DFT results

Calculations on La₂CuN in Cmcm with r2SCAN meta-GGA yield an average Bader volume per La atom of 23.4 Å^3, an average Bader volume per Cu atom of 21.8 Å^3 and an average Bader volume per N atom of 17.0 Å^3.